InGa2Al3As2P4 in Cm, #8 was studied in GGA-PBEsol, where its ΔEf equals -0.40 eV/atom.
Within r2SCAN meta-GGA, Cd9Zn2HgS12 in Cm, #8 is found to have a ΔEf of -0.77 eV/atom.
Within WC, GaAlAsP in Pmc21, #26 is found to have a ΔEf of -0.44 eV/atom.
Within MACE-MPA-0 (machine-learned potential), Sc4O3Se2S in C2, #5 is found to have a ΔEf of -2.44 eV/atom.
Within LDA+SOC, rock-salt SnTe in Fm-3m (remark: doubtful: it includes the strain energy of another functional's geometry) is found to have a ΔEf of -0.28 eV/atom. As measured, it has a formation enthalpy of -61.1 kJ/mol (cubic).
Pb6S5Se in P2/m, #10 was studied in GGA-PBE, where its ΔEf equals -0.56 eV/atom.
LaPt2Si2 in P4/nmm, #129 was studied in r2SCAN+SOC (remark: doubtful: it includes the strain energy of another functional's geometry), where its ΔEf equals -1.18 eV/atom.
Within GGA-PBE, TiNbSi4 in F222 (remark: doubtful: it includes the strain energy of another functional's geometry) is found to have a ΔEf of -0.56 eV/atom.
Sn2PbGe8Si3 in Cm, #8 was studied in AM05 (remark: doubtful: it includes the strain energy of another functional's geometry), where its ΔEf equals 0.11 eV/atom.
Within PET-OMAD-S (machine-learned potential), TaNb2V3N6 in Amm2, #38 is found to have a ΔEf of -1.28 eV/atom.
BeCd2 in C2/c, #15 was studied in r2SCAN meta-GGA (remark: doubtful: it includes the strain energy of another functional's geometry), where its ΔEf equals 0.27 eV/atom.
Within GGA-PBE, Ga5Al3N3SbAs4 in P3m1, #156 (remark: doubtful: it includes the strain energy of another functional's geometry) is found to have a ΔEf of -0.17 eV/atom.
Sn3GeSe8 in P2/m, #10 was studied in r2SCAN+D3(BJ), where its ΔEf equals -0.36 eV/atom.
A nanosheet of 1T-tin diselenide (1L) was studied in PBE+D3(BJ), where its ΔEf equals -0.28 eV/atom.
Al2Ga6Te3Se3S2 in Pm, #6 was studied in PET-OMAD-S+D3(BJ) (machine-learned potential), where its ΔEf equals -0.45 eV/atom.
Within GGA-PBE, LaZn3O4 in P-43m is found to have a ΔEf of -1.87 eV/atom.
GeSi5C5Sn in P3m1 was studied in GGA-PBE, where its ΔEf equals 0.21 eV/atom.
TiNb2N3 in Cmcm, #63 was studied in GGA-PBEsol, where its ΔEf equals -1.48 eV/atom.
Within RPBE, WMoSi4 in C2/m, #12 (remark: doubtful: it includes the strain energy of another functional's geometry) is found to have a ΔEf of -0.37 eV/atom.
Within DFT-LDA, ScInGeSiO7 in P1, #1 (remark: doubtful: it includes the strain energy of another functional's geometry) is found to have a ΔEf of -2.69 eV/atom.
Within GGA-PBEsol, In4Ga2As5P in Cm (remark: doubtful: it relaxed to a cell whose proportions differ from the given one's by over 8%) is found to have a ΔEf of -0.23 eV/atom.
MoP2 (molybdenum diphosphide) in C2/m, #12 was studied in GGA-PBEsol (remark: doubtful: it includes the strain energy of another functional's geometry), where its ΔEf equals -0.60 eV/atom.
SbNbS4 in P-6m2, #187 was studied in vdW-DF (remark: doubtful: it includes the strain energy of another functional's geometry), where its ΔEf equals -0.50 eV/atom.
Within GGA-PBEsol, SiGe2N4 in Imma, #74 is found to have a ΔEf of -0.47 eV/atom.